{"compound": "Cu2HfTe2Se", "space_group": "C2/m", "method": "r2SCAN", "Cu root mean square displacement (1D RMSD) at 298 K [Å]": 0.115, "Hf root mean square displacement (1D RMSD) at 298 K [Å]": 0.088, "Te root mean square displacement (1D RMSD) at 298 K [Å]": 0.093, "Se root mean square displacement (1D RMSD) at 298 K [Å]": 0.095}